PET-OMat-S+D3(BJ) (machine-learned potential) run on ordered In0.75Al0.25P0.5Sb0.5 (Pmm2), using the In3AlAs2Sb2 cell parameters (remark: without LO-TO splitting) finished: highest phonon wavenumber at q = 0 (without LO–TO splitting) = 332 cm-1
DFT-PBEsol run on B7N2P4As (R3m) (remark: without LO-TO splitting) finished: highest phonon wavenumber at q = 0 (without LO–TO splitting) = 995 cm-1
PET-MAD-S 1.6 (machine-learned potential) run on La2PtAl3 (R-3m), P = 0.5 GPa (remark: without LO-TO splitting) finished: highest phonon wavenumber at q = 0 (without LO–TO splitting) = 295 cm-1
DFT-PBEsol run on AlNbO4 (P21212) (remark: without LO-TO splitting) finished: highest phonon wavenumber at q = 0 (without LO–TO splitting) = 820 cm-1
DFT (r2SCAN) run on ordered CdS0.2Se0.6Te0.2 (R3m), -1.2% axial strain in the [11-20] direction (remark: without LO-TO splitting) finished: highest phonon wavenumber at q = 0 (without LO–TO splitting) = 276 cm-1
DFT (r2SCAN) run on Y2InSbO7 (Ama2), using the Y2InBiO7 cell parameters (remark: without LO-TO splitting) finished: highest phonon wavenumber at q = 0 (without LO–TO splitting) = 761 cm-1
PET-MAD-S 1.6 (machine-learned potential) run on SrMgGaGe2 (I-4m2) (remark: without LO-TO splitting) finished: highest phonon wavenumber at q = 0 (without LO–TO splitting) = 264 cm-1
MACE-MPA-0 (machine-learned potential) run on Y2Cu3Zn (Cm) (remark: without LO-TO splitting) finished: highest phonon wavenumber at q = 0 (without LO–TO splitting) = 186 cm-1